Within r2SCAN+rVV10, BaZnBiSb in I4/mmm, No. 139 is found to have a V/N of 30.8 Å^3/atom.

Within r²SCAN, BaZnGaF7 in P21/c is found to have an elongation of the equilibrium crystal habit of 1.14, a flatness of the equilibrium crystal shape of 1.3, a largest {hkl} Wulff area fraction of 25 %, a weighted surface energy of the Wulff shape of 0.52 J/m^2, a formation energy of a 5 nm nanoparticle of -3.195 eV atom⁻¹ and a sphericity of the Wulff shape of 0.907.

YTi2Ga4 in I4/mmm, No. 139 was studied in r²SCAN, where its magnetization M equals 0.00 μB per atom.

Ta2W3 (105) in I4/mmm, No. 139 was studied in r²SCAN, where its vacuum work function equals 4.82 eV.

Within r2SCAN+U, a neutral O-site vacancy in NiTeO4 in P2_1/c, No. 14 (O-rich limit) is found to have a ΔE_f of 1.96 eV.

Cu9Au2Ge (113) in P4/mmm, No. 123 was studied in r²SCAN, where its E_ads(F) from r2SCAN equals -0.426 eV.

The (110) surface of ZnAlON in Pmn21 was studied in r2SCAN+rVV10, where its semilocal IP equals 6.17 eV and its electron affinity (semilocal DFT) equals 3.49 eV.

HoRh2Sn (112) in I4/mmm, No. 139 was studied in the study of adsorption in HSE06 (starting from r2SCAN's structures), where its E_ad of H using HSE06 equals -0.67 eV, its E_ad of S using HSE06 equals -1.778 eV and its HSE06 adsorption energy difference ΔE_H* − ΔE_S* equals 1.11 eV.